DFT results

crystal	symmetry	functional	remark	net magnetic moment μ [μB/atom]
CsIn2Te4	I422	r²SCAN+rVV10	the magnetic order is undecided	0.13